Simulation summary

In-Ga-Zn oxide (amorphous, 2:1:3 metal atomic ratio), O atom (bonded to 1 In and 3 Zn; 3.46 Å from the defect) at an O vacancy holding two H (charge 0; as two H on metals; the missing O was bonded to 1 Ga and 3 Zn; nearest metals Zn at 1.9 Å, Zn at 2.0 Å, Zn at 2.5 Å, Ga at 3.2 Å and Zn at 3.3 Å) | r²SCAN (remark: not checked against measurements; a learned potential made the glass; with the core hole its sign may differ) | initial-state O 1s binding-energy shift (relative to its element's mean in the defect-free film): -0.36 eV | initial-state O 1s binding-energy shift (relative to the same atom without the defect): 0.04 eV
amorphous InGaZnO4 (cooled at 270 K/ps), O atom (bonded to 2 In, 1 Ga and 1 Zn; 3.46 Å from the defect) at interstitial H (charge -1; as a hydroxyl; nearest metals In at 2.4 Å, In at 2.6 Å, Zn at 2.6 Å, Zn at 2.8 Å and Ga at 2.9 Å) | r²SCAN (remark: not checked against measurements; a learned potential made the glass; it may ionize in a larger cell; metals trap two of the electrons, and in HSE06 such forms are almost never as stable as charge +1; includes a lasting rearrangement of the glass; without the cell's charged background, about 0.2 eV higher per unit of positive charge; with the core hole its sign may differ) | initial-state O 1s binding-energy shift (relative to its element's mean in the defect-free film): -0.11 eV | initial-state O 1s binding-energy shift (relative to the same atom without the defect): 0.15 eV